Calculated properties

Q: What does DD-RSH-CAM give for Zr on Al's site in GaAl3P4 (space group P-43m) (an ordered alloy)?
A: The dNN(Zr–P) at q = 0 is 2.53 angstrom and the Δr(Zr) from the lattice site, q = 0 is 0.02 angstrom.

Task: estimate the HSE06 result for antisite phosphorus on the gallium sublattice (PGa) in gallium phosphide (N↑ − N↓ equivalent to 0 μB at q = +2 and 1 μB at q = +1) (remark: such barriers missed their lab check, and real ones can be far lower).
Answer: classical hole capture barrier at charge +1 from the configuration coordinate diagram 0.19 eV and nonradiative hole capture barrier in the Marcus approximation, charge state +1 before capture 0.30 eV

Q: What does r²SCAN give for an O atom (bonded to 1 In and 2 Ga; 3.20 Å from the defect) at an O vacancy (charge 0; the missing O was bonded to 3 Ga; nearest metals Ga at 1.6 Å, Ga at 1.7 Å, Ga at 2.3 Å, Ga at 2.9 Å and Ga at 3.1 Å) in amorphous In-Ga mixed oxide with a molar In-to-Ga ratio of 1:2 (remark: such values missed their lab check; a learned potential made the glass)?
A: The ¹⁷O NMR quadrupolar coupling parameter C_Q is 4.42 MHz and the η (EFG) is 0.23.

Task: estimate the HSE06 ΔSCF on r2SCAN+rVV10 geometries result for an N atom (in C4H12N2Zr; bonded to 2 C and Zr, and to Zr of the surface) of the adsorbed product of the step O-H* + O-Zr(NMe2)3* → (O)2Zr(NMe2)2* + HNMe2 (earlier: Zr(NMe2)4 binds at O-H and loses NMe2 as HNMe2) on hydroxylated m-ZrO2(-111) slab with 4.5 bridge-bonded OH per nm² of surface (0.75 nm⁻² coverage) (remark: its lab check passed, but had no case like this; the product may have lower forms).
Answer: N 1s binding energy (referenced to the vacuum level of the adsorbate-free surface, calibrated to one measured line) 402.61 eV

Q: What does B3LYP-D4/C-PCM give for neutral hydrolysis in water of the Si–C linkage in Si(OH)3–CH2F (cluster model of a low-k film as made or after plasma exposure) (3 additional explicit water molecules, pure water, associative mechanism) (remark: this method missed its lab check)?
A: The Gibbs free energy increase at 25 °C between the two points that define the ωB97M-V barrier is 184.2 kJ/mol.

Q: What does all-electron r2SCAN ΔSCF on r2SCAN+rVV10 geometries give for an O atom (bonded to C) of gaseous butanal (gas phase, single molecule)?
A: The O 1s binding energy shift relative to O bonded to 2 H in gas-phase H2O is -1.70 eV.

Q: What does optB86b-vdW on r2SCAN geometries give for beryllium substituting for hafnium (BeHf) in hexagonal hafnium diboride (space group P6/mmm, hexagonal) (remark: not checked against measurements; may not be converged with the cell's size)?
A: The Be impurity formation energy, referenced to bulk Be and bulk Hf is 4.27 eV.

Q: What does PBEsol on HSE06 geometries give for a defect pair of indium substituting for gallium and a gallium vacancy defect (InGa–VGa) in gallium nitride (charge -2, spin 1/2, about Cs symmetry, nucleus: Ga with 4 N at 1.93 to 1.96 Å, 3.02 Å from the atom with the most spin) (remark: the isotropic part lacks core polarization)?
A: The Fermi contact term for ⁶⁹Ga is -7.87 MHz and the Ga-69 dipolar hyperfine constant A_dip (A∥ = A_iso + 2A_dip) is 0.30 MHz.

Task: estimate the RPBE//rev-vdW-DF2 result for the reaction Mo(N(CH3)2)4* → Mo(N(CH3)2)3* + N(CH3)2* on Mo(321) precovered with 3.0 N(CH3)2 per nm² (1.67 nm² cell) (remark: the reactant is unbound in this method, so this means little).
Answer: reaction barrier measured from the adsorbed reactant 0.30 eV

Task: estimate the r2SCAN+rVV10 result for the reaction O-H* + Al(OMe)3 → O-Al(OMe)2* + MeOH (first ligand exchange) on (101)-oriented alpha-cristobalite SiO2 with a silanol number of 4.9 OH/nm2 (all single silanols) (cell area 1.63 nm²).
Answer: slab HOMO energy vs. vacuum before reaction -8.31 eV, vacuum-aligned lowest empty level of the slab before the surface reaction -1.59 eV and outward dipole change Δμ per cell (TS − initial surface) 0.34 e Å

Q: What does r²SCAN give for an In atom (bonded to 5 O and 1 H; to 5 O without the defect; 1.83 Å from the defect) at interstitial H (charge -1; as H on metal; nearest metals In at 1.7 Å, In at 1.8 Å, In at 2.7 Å, Zn at 3.4 Å and Zn at 3.6 Å) in amorphous In-Zn mixed oxide with a molar In-to-Zn ratio of 5:1 (remark: not checked against measurements; a learned potential made the glass; usually not the lowest form at this charge; without the cell's charged background, about 0.2 eV higher per unit of positive charge; with the core hole its sign may differ)?
A: The In 1s binding energy shift without final-state effects, relative to the In average in the defect-free film is -0.31 eV and the initial-state contribution to the In 1s binding energy shift, referenced to the same atom with no defect present is -0.25 eV.

Task: estimate the r2SCAN+rVV10 result for one triplet O2 molecule in Si52N56H16 supercell representing Si-rich amorphous SiN:H with 13 at% H (static geometry at the minimum-energy site of one simulation cell, centre 2.57 Å from the closest atom of the guest-free glass, closest contact O···H = 2.53 Å) (remark: the glass is a bond-switching model; the search can miss sites where the gas takes an electron or reacts).
Answer: sum of the net Bader charges of the molecule's atoms -0.07 e, molecular spin moment ratio μ_mol/μ_free 0.98, intramolecular bond length 1.228 angstrom, largest atomic displacement u_max (glass atoms only) 0.06 angstrom and strain energy of the glass network 0.01 eV

Q: What does r2SCAN ΔSCF on r2SCAN+rVV10 geometries give for a Cl atom (in Cl4Mo; bonded to Mo, and to 2 Ni of the surface; one of 2 alike) of the adsorbed product of the step MoCl5 → MoCl4* + Cl* on clean Ni(111) (1.20 nm⁻² coverage) (remark: its lab check passed, but had no case like this; the product may have lower forms)?
A: The Cl 2p3/2 BE (vs. EF, one-point calibration to experiment) is 198.57 eV.

Q: What does CCSD(T)//ωB97X-D3(BJ) give for the reaction of InCl2F with HCl to form InCl3 and HF in the gas phase?
A: The ΔH_rxn at 298 K is -56.2 kJ/mol.

Task: estimate the r²SCAN result for an In atom (bonded to 5 O at 2.05 to 2.29 Å) in a-InGaZnO (In:Ga:Zn = 5:1:3) (quenched structure 6, no defects) (remark: such values missed their lab check, which had only other elements; a learned potential made the glass).
Answer: ¹¹⁵In quadrupole coupling C_Q (eQV_zz/h) 356 MHz and η (EFG) 0.78

Q: What does HSE06 give for Bi on Al's site in rhombohedral LaAlO3 (space group R-3c) (net spin 0 μB at charge +2 and 1 μB at charge +1) (remark: one charge is never the lowest (negative U); such values missed their lab check)?
A: The Franck–Condon relaxation energy in charge state +2 after a vertical transition from charge state +1 is 1.28 eV, the S (q = +2, from the q = +1 geometry) is 19, the effective phonon frequency ħΩ for charge state +2 in the +2/+1 configuration coordinate diagram is 63 meV, the Franck–Condon relaxation energy in charge state +1 after a vertical transition from charge state +2 is 1.42 eV, the S (q = +1, from the q = +2 geometry) is 22 and the effective phonon frequency ħΩ for charge state +1 in the +2/+1 configuration coordinate diagram is 62 meV.